Relaxed structures from a DFT study of these cases, among others:
- a bilayer of MoSiGeN4 (N-Si-N-Mo-N-Ge-N from the bottom) on MoSi2N4 in AbBcBbA BaAcAaB stacking; sites lettered from the bottom, anions in capitals, strained to a common lattice
- a bilayer of MoSiGeN4 (N-Si-N-Mo-N-Ge-N from the bottom) on MoSi2N4 in AbBcBbA CbBaBbC stacking; sites lettered from the bottom, anions in capitals, strained to a common lattice
- a bilayer of MoSiGeN4 (N-Si-N-Mo-N-Ge-N from the bottom) on MoSi2N4 midway between AbBcBbA BaAcAaB and AbBcBbA CbBaBbC stacking; sites lettered from the bottom, anions in capitals, strained to a common lattice
- a bilayer of MoSiGeN4 (N-Si-N-Mo-N-Ge-N from the bottom) on MoSi2N4 in AbBcBbA AcCbCcA stacking; sites lettered from the bottom, anions in capitals, strained to a common lattice
- a bilayer of MoSiGeN4 (N-Si-N-Mo-N-Ge-N from the bottom) on MoSi2N4 sliding from AbBcBbA BaAcAaB to AbBcBbA CbBaBbC stacking; sites lettered from the bottom, anions in capitals, strained to a common lattice
- a bilayer of MoSiGeN4 (N-Si-N-Mo-N-Ge-N from the bottom) on MoSi2N4 with its upper layer shifted 1/6 of the cell's long diagonal from AbBcBbA AcCbCcA stacking; sites lettered from the bottom, anions in capitals, strained to a common lattice
- a bilayer of MoSiGeN4 (N-Si-N-Mo-N-Ge-N from the bottom) on MoSi2N4 with its upper layer shifted 5/12 of the cell's long diagonal from AbBcBbA AcCbCcA stacking; sites lettered from the bottom, anions in capitals, strained to a common lattice
- a bilayer of MoSiGeN4 (N-Si-N-Mo-N-Ge-N from the bottom) on MoSi2N4 with its upper layer shifted 7/12 of the cell's long diagonal from AbBcBbA AcCbCcA stacking; sites lettered from the bottom, anions in capitals, strained to a common lattice

They can include metastable forms, forms that only their symmetry keeps from distorting, and reference structures, such as a clean host or a free molecule. Many lattices were held, and may come from another functional.

A free-standing sheet (1 Ge, 2 Mo, 8 N and 3 Si atoms), relaxed in r2SCAN+rVV10:
14
Lattice="2.5248 -1.4577 0 2.5248 1.4577 0 0 0 32" pbc="T T F"
N 0 0 7.204
Si 1.683 0 7.69
N 1.683 0 9.426
Mo 3.366 0 10.666
N 1.683 0 11.905
Si 1.683 0 13.641
N 0 0 14.125
N 0 0 17.608
Si 3.366 0 18.092
N 3.366 0 19.827
Mo 1.683 0 21.066
N 3.366 0 22.301
Ge 3.366 0 24.151
N 0 0 24.796

A free-standing sheet (1 Ge, 2 Mo, 8 N and 3 Si atoms), relaxed in r2SCAN+rVV10 with the layers' lateral shift held:
14
Lattice="2.5248 -1.4577 0 2.5248 1.4577 0 0 0 32" pbc="T T F"
N 0.011 0 7.335
Si 1.694 0 7.821
N 1.688 0 9.556
Mo 3.369 0 10.796
N 1.683 0 12.036
Si 1.669 0 13.772
N 5.034 0 14.255
N 0.857 0 17.478
Si 4.222 0 17.961
N 4.208 0 19.697
Mo 2.523 0 20.936
N 4.204 0 22.171
Ge 4.196 0 24.02
N 0.83 0 24.665

A free-standing sheet (1 Ge, 2 Mo, 8 N and 3 Si atoms), relaxed in r2SCAN+rVV10:
14
Lattice="2.5248 -1.4577 0 2.5248 1.4577 0 0 0 32" pbc="T T F"
N 0 0 7.506
Si 1.683 0 7.992
N 1.683 0 9.728
Mo 3.366 0 10.967
N 1.683 0 12.207
Si 1.683 0 13.942
N 0 0 14.423
N 1.683 0 17.309
Si 0 0 17.79
N 0 0 19.526
Mo 3.366 0 20.765
N 0 0 22
Ge 0 0 23.849
N 1.683 0 24.494

A free-standing sheet (1 Ge, 2 Mo, 8 N and 3 Si atoms), relaxed in r2SCAN+rVV10 with the layers' lateral shift held:
14
Lattice="2.5248 -1.4577 0 2.5248 1.4577 0 0 0 32" pbc="T T F"
N 5.041 0 7.466
Si 1.675 0 7.952
N 1.679 0 9.688
Mo 3.364 0 10.927
N 1.683 0 12.167
Si 1.695 0 13.903
N 0.012 0 14.385
N 2.092 0 17.348
Si 0.409 0 17.83
N 0.421 0 19.566
Mo 3.789 0 20.805
N 0.424 0 22.04
Ge 0.43 0 23.889
N 2.113 0 24.534

A free-standing sheet (1 Ge, 2 Mo, 8 N and 3 Si atoms), relaxed in r2SCAN+rVV10 with the layers' lateral shift held:
14
Lattice="2.5248 -1.4577 0 2.5248 1.4577 0 0 0 32" pbc="T T F"
N 5.044 0 7.405
Si 1.678 0 7.891
N 1.681 0 9.627
Mo 3.365 0 10.866
N 1.683 0 12.106
Si 1.691 0 13.841
N 0.008 0 14.325
N 2.517 0 17.408
Si 0.834 0 17.891
N 0.842 0 19.627
Mo 4.209 0 20.866
N 0.844 0 22.101
Ge 0.847 0 23.95
N 2.531 0 24.595

A free-standing sheet (1 Ge, 2 Mo, 8 N and 3 Si atoms), relaxed in r2SCAN+rVV10 with the layers' lateral shift held:
14
Lattice="2.5248 -1.4577 0 2.5248 1.4577 0 0 0 32" pbc="T T F"
N 5.049 0 7.38
Si 1.682 0 7.865
N 1.683 0 9.601
Mo 3.366 0 10.841
N 1.683 0 12.081
Si 1.685 0 13.816
N 0.001 0 14.301
N 2.945 0 17.432
Si 1.261 0 17.916
N 1.263 0 19.652
Mo 4.629 0 20.891
N 1.263 0 22.126
Ge 1.263 0 23.976
N 2.946 0 24.62

A free-standing sheet (1 Ge, 2 Mo, 8 N and 3 Si atoms), relaxed in r2SCAN+rVV10:
14
Lattice="2.5248 -1.4577 0 2.5248 1.4577 0 0 0 32" pbc="T T F"
N 0 0 7.383
Si 1.683 0 7.868
N 1.683 0 9.604
Mo 3.366 0 10.844
N 1.683 0 12.084
Si 1.683 0 13.819
N 0 0 14.304
N 3.366 0 17.429
Si 1.683 0 17.913
N 1.683 0 19.649
Mo 0 0 20.888
N 1.683 0 22.123
Ge 1.683 0 23.973
N 3.366 0 24.617

A free-standing sheet (1 Ge, 2 Mo, 8 N and 3 Si atoms), relaxed in r2SCAN+rVV10 with the layers' lateral shift held:
14
Lattice="2.5248 -1.4577 0 2.5248 1.4577 0 0 0 32" pbc="T T F"
N 5.044 0 7.3
Si 1.677 0 7.785
N 1.681 0 9.521
Mo 3.365 0 10.761
N 1.683 0 12.001
Si 1.69 0 13.737
N 0.008 0 14.221
N 4.2 0 17.512
Si 2.518 0 17.996
N 2.524 0 19.732
Mo 0.843 0 20.971
N 2.527 0 22.206
Ge 2.531 0 24.055
N 4.214 0 24.7

A free-standing sheet (1 Ge, 2 Mo, 8 N and 3 Si atoms), relaxed in rev-vdW-DF2:
14
Lattice="2.5358 -1.464 0 2.5358 1.464 0 0 0 32" pbc="T T F"
N 0 0 7.169
Si 1.691 0 7.661
N 1.691 0 9.407
Mo 3.381 0 10.646
N 1.691 0 11.885
Si 1.691 0 13.632
N 0 0 14.123
N 0 0 17.598
Si 3.381 0 18.09
N 3.381 0 19.836
Mo 1.691 0 21.074
N 3.381 0 22.308
Ge 3.381 0 24.172
N 0 0 24.831

A free-standing sheet (1 Ge, 2 Mo, 8 N and 3 Si atoms), relaxed in rev-vdW-DF2 with the layers' lateral shift held:
14
Lattice="2.5358 -1.464 0 2.5358 1.464 0 0 0 32" pbc="T T F"
N 0.011 0 7.295
Si 1.701 0 7.787
N 1.696 0 9.533
Mo 3.384 0 10.772
N 1.691 0 12.011
Si 1.676 0 13.757
N 5.056 0 14.248
N 0.862 0 17.473
Si 4.242 0 17.964
N 4.227 0 19.71
Mo 2.534 0 20.949
N 4.223 0 22.183
Ge 4.212 0 24.046
N 0.831 0 24.705

A free-standing sheet (1 Ge, 2 Mo, 8 N and 3 Si atoms), relaxed in rev-vdW-DF2:
14
Lattice="2.5358 -1.464 0 2.5358 1.464 0 0 0 32" pbc="T T F"
N 0 0 7.471
Si 1.691 0 7.963
N 1.691 0 9.709
Mo 3.381 0 10.948
N 1.691 0 12.187
Si 1.691 0 13.933
N 0 0 14.421
N 1.691 0 17.3
Si 0 0 17.788
N 0 0 19.534
Mo 3.381 0 20.773
N 0 0 22.007
Ge 0 0 23.87
N 1.691 0 24.529

A free-standing sheet (1 Ge, 2 Mo, 8 N and 3 Si atoms), relaxed in rev-vdW-DF2 with the layers' lateral shift held:
14
Lattice="2.5358 -1.464 0 2.5358 1.464 0 0 0 32" pbc="T T F"
N 5.063 0 7.428
Si 1.682 0 7.92
N 1.686 0 9.666
Mo 3.379 0 10.905
N 1.69 0 12.144
Si 1.702 0 13.891
N 0.013 0 14.38
N 2.1 0 17.341
Si 0.41 0 17.831
N 0.422 0 19.577
Mo 3.805 0 20.815
N 0.426 0 22.049
Ge 0.434 0 23.912
N 2.124 0 24.572

A free-standing sheet (1 Ge, 2 Mo, 8 N and 3 Si atoms), relaxed in rev-vdW-DF2 with the layers' lateral shift held:
14
Lattice="2.5358 -1.464 0 2.5358 1.464 0 0 0 32" pbc="T T F"
N 5.066 0 7.364
Si 1.685 0 7.856
N 1.688 0 9.602
Mo 3.379 0 10.841
N 1.69 0 12.08
Si 1.698 0 13.826
N 0.008 0 14.317
N 2.527 0 17.404
Si 0.837 0 17.895
N 0.845 0 19.641
Mo 4.227 0 20.879
N 0.847 0 22.113
Ge 0.853 0 23.976
N 2.543 0 24.636

A free-standing sheet (1 Ge, 2 Mo, 8 N and 3 Si atoms), relaxed in rev-vdW-DF2 with the layers' lateral shift held:
14
Lattice="2.5358 -1.464 0 2.5358 1.464 0 0 0 32" pbc="T T F"
N 5.071 0 7.339
Si 1.69 0 7.831
N 1.69 0 9.577
Mo 3.381 0 10.816
N 1.69 0 12.055
Si 1.692 0 13.801
N 0.001 0 14.293
N 2.957 0 17.428
Si 1.266 0 17.92
N 1.268 0 19.666
Mo 4.649 0 20.905
N 1.268 0 22.139
Ge 1.269 0 24.002
N 2.96 0 24.661

A free-standing sheet (1 Ge, 2 Mo, 8 N and 3 Si atoms), relaxed in rev-vdW-DF2:
14
Lattice="2.5358 -1.464 0 2.5358 1.464 0 0 0 32" pbc="T T F"
N 0 0 7.342
Si 1.691 0 7.834
N 1.691 0 9.58
Mo 3.381 0 10.819
N 1.691 0 12.058
Si 1.691 0 13.804
N 0 0 14.296
N 3.381 0 17.425
Si 1.691 0 17.917
N 1.691 0 19.663
Mo 0 0 20.902
N 1.691 0 22.136
Ge 1.691 0 23.999
N 3.381 0 24.658

A free-standing sheet (1 Ge, 2 Mo, 8 N and 3 Si atoms), relaxed in rev-vdW-DF2 with the layers' lateral shift held:
14
Lattice="2.5358 -1.464 0 2.5358 1.464 0 0 0 32" pbc="T T F"
N 5.066 0 7.26
Si 1.685 0 7.752
N 1.688 0 9.498
Mo 3.38 0 10.737
N 1.691 0 11.976
Si 1.697 0 13.722
N 0.008 0 14.214
N 4.218 0 17.507
Si 2.528 0 17.999
N 2.535 0 19.745
Mo 0.846 0 20.984
N 2.537 0 22.218
Ge 2.543 0 24.081
N 4.234 0 24.74

A free-standing sheet (1 Ge, 2 Mo, 8 N and 3 Si atoms), relaxed in optB86b-vdW:
14
Lattice="2.5348 -1.4635 0 2.5348 1.4635 0 0 0 32" pbc="T T F"
N 0 0 7.17
Si 1.69 0 7.665
N 1.69 0 9.412
Mo 3.38 0 10.651
N 1.69 0 11.89
Si 1.69 0 13.637
N 0 0 14.131
N 0 0 17.593
Si 3.38 0 18.087
N 3.38 0 19.834
Mo 1.69 0 21.072
N 3.38 0 22.307
Ge 3.38 0 24.169
N 0 0 24.83

A free-standing sheet (1 Ge, 2 Mo, 8 N and 3 Si atoms), relaxed in optB86b-vdW with the layers' lateral shift held:
14
Lattice="2.5348 -1.4635 0 2.5348 1.4635 0 0 0 32" pbc="T T F"
N 0.011 0 7.295
Si 1.701 0 7.789
N 1.695 0 9.536
Mo 3.383 0 10.775
N 1.69 0 12.014
Si 1.675 0 13.761
N 5.054 0 14.255
N 0.862 0 17.469
Si 4.241 0 17.963
N 4.226 0 19.71
Mo 2.533 0 20.948
N 4.221 0 22.182
Ge 4.21 0 24.044
N 0.83 0 24.705

A free-standing sheet (1 Ge, 2 Mo, 8 N and 3 Si atoms), relaxed in optB86b-vdW:
14
Lattice="2.5348 -1.4635 0 2.5348 1.4635 0 0 0 32" pbc="T T F"
N 0 0 7.469
Si 1.69 0 7.964
N 1.69 0 9.71
Mo 3.38 0 10.95
N 1.69 0 12.189
Si 1.69 0 13.936
N 0 0 14.427
N 1.69 0 17.297
Si 0 0 17.789
N 0 0 19.535
Mo 3.38 0 20.774
N 0 0 22.008
Ge 0 0 23.87
N 1.69 0 24.531

A free-standing sheet (1 Ge, 2 Mo, 8 N and 3 Si atoms), relaxed in optB86b-vdW with the layers' lateral shift held:
14
Lattice="2.5348 -1.4635 0 2.5348 1.4635 0 0 0 32" pbc="T T F"
N 5.061 0 7.427
Si 1.681 0 7.921
N 1.686 0 9.668
Mo 3.377 0 10.907
N 1.69 0 12.146
Si 1.702 0 13.893
N 0.013 0 14.385
N 2.099 0 17.339
Si 0.41 0 17.831
N 0.422 0 19.578
Mo 3.804 0 20.816
N 0.426 0 22.05
Ge 0.434 0 23.912
N 2.124 0 24.573

A free-standing sheet (1 Ge, 2 Mo, 8 N and 3 Si atoms), relaxed in optB86b-vdW with the layers' lateral shift held:
14
Lattice="2.5348 -1.4635 0 2.5348 1.4635 0 0 0 32" pbc="T T F"
N 5.064 0 7.364
Si 1.684 0 7.858
N 1.687 0 9.605
Mo 3.378 0 10.844
N 1.69 0 12.083
Si 1.698 0 13.83
N 0.008 0 14.324
N 2.526 0 17.4
Si 0.836 0 17.894
N 0.844 0 19.641
Mo 4.226 0 20.879
N 0.847 0 22.113
Ge 0.853 0 23.975
N 2.543 0 24.636

A free-standing sheet (1 Ge, 2 Mo, 8 N and 3 Si atoms), relaxed in optB86b-vdW with the layers' lateral shift held:
14
Lattice="2.5348 -1.4635 0 2.5348 1.4635 0 0 0 32" pbc="T T F"
N 5.069 0 7.339
Si 1.689 0 7.833
N 1.689 0 9.58
Mo 3.379 0 10.819
N 1.69 0 12.058
Si 1.692 0 13.805
N 0.001 0 14.3
N 2.956 0 17.424
Si 1.266 0 17.919
N 1.268 0 19.666
Mo 4.647 0 20.904
N 1.268 0 22.138
Ge 1.269 0 24
N 2.958 0 24.661

A free-standing sheet (1 Ge, 2 Mo, 8 N and 3 Si atoms), relaxed in optB86b-vdW:
14
Lattice="2.5348 -1.4635 0 2.5348 1.4635 0 0 0 32" pbc="T T F"
N 0 0 7.342
Si 1.69 0 7.836
N 1.69 0 9.583
Mo 3.38 0 10.822
N 1.69 0 12.061
Si 1.69 0 13.808
N 0 0 14.303
N 3.38 0 17.421
Si 1.69 0 17.916
N 1.69 0 19.663
Mo 0 0 20.901
N 1.69 0 22.135
Ge 1.69 0 23.997
N 3.38 0 24.658

A free-standing sheet (1 Ge, 2 Mo, 8 N and 3 Si atoms), relaxed in optB86b-vdW with the layers' lateral shift held:
14
Lattice="2.5348 -1.4635 0 2.5348 1.4635 0 0 0 32" pbc="T T F"
N 5.064 0 7.26
Si 1.684 0 7.755
N 1.687 0 9.502
Mo 3.378 0 10.741
N 1.69 0 11.98
Si 1.697 0 13.727
N 0.008 0 14.221
N 4.216 0 17.503
Si 2.527 0 17.997
N 2.534 0 19.744
Mo 0.846 0 20.982
N 2.537 0 22.217
Ge 2.543 0 24.079
N 4.232 0 24.74

A free-standing sheet (1 Ge, 2 Mo, 8 N and 3 Si atoms), relaxed in LDA:
14
Lattice="2.5131 -1.451 0 2.5131 1.451 0 0 0 32" pbc="T T F"
N 0 0 7.172
Si 1.675 0 7.657
N 1.675 0 9.391
Mo 3.351 0 10.615
N 1.675 0 11.839
Si 1.675 0 13.573
N 0 0 14.058
N 0 0 17.679
Si 3.351 0 18.164
N 3.351 0 19.898
Mo 1.675 0 21.121
N 3.351 0 22.341
Ge 3.351 0 24.185
N 0 0 24.828

A free-standing sheet (1 Ge, 2 Mo, 8 N and 3 Si atoms), relaxed in LDA with the layers' lateral shift held:
14
Lattice="2.5131 -1.451 0 2.5131 1.451 0 0 0 32" pbc="T T F"
N 0.008 0 7.342
Si 1.684 0 7.827
N 1.679 0 9.561
Mo 3.353 0 10.785
N 1.675 0 12.009
Si 1.665 0 13.743
N 5.015 0 14.227
N 0.85 0 17.51
Si 4.2 0 17.995
N 4.189 0 19.729
Mo 2.512 0 20.952
N 4.186 0 22.172
Ge 4.178 0 24.016
N 0.827 0 24.658

A free-standing sheet (1 Ge, 2 Mo, 8 N and 3 Si atoms), relaxed in LDA:
14
Lattice="2.5131 -1.451 0 2.5131 1.451 0 0 0 32" pbc="T T F"
N 0 0 7.571
Si 1.675 0 8.056
N 1.675 0 9.79
Mo 3.351 0 11.014
N 1.675 0 12.238
Si 1.675 0 13.972
N 0 0 14.453
N 1.675 0 17.285
Si 0 0 17.766
N 0 0 19.5
Mo 3.351 0 20.723
N 0 0 21.943
Ge 0 0 23.787
N 1.675 0 24.43

A free-standing sheet (1 Ge, 2 Mo, 8 N and 3 Si atoms), relaxed in LDA with the layers' lateral shift held:
14
Lattice="2.5131 -1.451 0 2.5131 1.451 0 0 0 32" pbc="T T F"
N 5.017 0 7.517
Si 1.666 0 8.003
N 1.671 0 9.736
Mo 3.348 0 10.96
N 1.675 0 12.185
Si 1.687 0 13.918
N 0.013 0 14.401
N 2.081 0 17.337
Si 0.406 0 17.819
N 0.418 0 19.553
Mo 3.771 0 20.776
N 0.422 0 21.996
Ge 0.43 0 23.84
N 2.106 0 24.483

A free-standing sheet (1 Ge, 2 Mo, 8 N and 3 Si atoms), relaxed in LDA with the layers' lateral shift held:
14
Lattice="2.5131 -1.451 0 2.5131 1.451 0 0 0 32" pbc="T T F"
N 5.021 0 7.429
Si 1.67 0 7.914
N 1.673 0 9.648
Mo 3.349 0 10.872
N 1.675 0 12.096
Si 1.683 0 13.83
N 0.008 0 14.314
N 2.505 0 17.424
Si 0.83 0 17.908
N 0.837 0 19.642
Mo 4.19 0 20.865
N 0.84 0 22.085
Ge 0.845 0 23.929
N 2.52 0 24.571

A free-standing sheet (1 Ge, 2 Mo, 8 N and 3 Si atoms), relaxed in LDA with the layers' lateral shift held:
14
Lattice="2.5131 -1.451 0 2.5131 1.451 0 0 0 32" pbc="T T F"
N 5.025 0 7.389
Si 1.674 0 7.874
N 1.675 0 9.608
Mo 3.35 0 10.832
N 1.675 0 12.056
Si 1.677 0 13.789
N 0.002 0 14.274
N 2.93 0 17.463
Si 1.255 0 17.948
N 1.257 0 19.682
Mo 4.608 0 20.905
N 1.257 0 22.125
Ge 1.258 0 23.969
N 2.933 0 24.612

A free-standing sheet (1 Ge, 2 Mo, 8 N and 3 Si atoms), relaxed in LDA:
14
Lattice="2.5131 -1.451 0 2.5131 1.451 0 0 0 32" pbc="T T F"
N 0 0 7.39
Si 1.675 0 7.875
N 1.675 0 9.609
Mo 3.351 0 10.833
N 1.675 0 12.057
Si 1.675 0 13.791
N 0 0 14.276
N 3.351 0 17.462
Si 1.675 0 17.947
N 1.675 0 19.68
Mo 0 0 20.904
N 1.675 0 22.124
Ge 1.675 0 23.968
N 3.351 0 24.61

A free-standing sheet (1 Ge, 2 Mo, 8 N and 3 Si atoms), relaxed in LDA with the layers' lateral shift held:
14
Lattice="2.5131 -1.451 0 2.5131 1.451 0 0 0 32" pbc="T T F"
N 5.023 0 7.292
Si 1.672 0 7.777
N 1.674 0 9.511
Mo 3.35 0 10.735
N 1.676 0 11.959
Si 1.68 0 13.693
N 0.005 0 14.178
N 4.183 0 17.56
Si 2.508 0 18.044
N 2.512 0 19.778
Mo 0.838 0 21.001
N 2.514 0 22.221
Ge 2.518 0 24.065
N 4.193 0 24.708

A free-standing sheet (1 Ge, 2 Mo, 8 N and 3 Si atoms), relaxed in r2SCAN+rVV10 with the layers' lateral shift held:
14
Lattice="2.5248 -1.4577 0 2.5248 1.4577 0 0 0 32" pbc="T T F"
N 2.52 1.449 7.373
Si 1.679 -0.009 7.859
N 1.681 -0.004 9.594
Mo 3.365 -0.002 10.834
N 1.683 0 12.074
Si 1.689 0.011 13.809
N 2.531 -1.445 14.293
N 2.519 0.352 17.439
Si 0.836 0.353 17.923
N 0.842 0.364 19.659
Mo 4.209 0.366 20.898
N 0.843 0.368 22.132
Ge 0.846 0.374 23.982
N 2.529 0.374 24.627
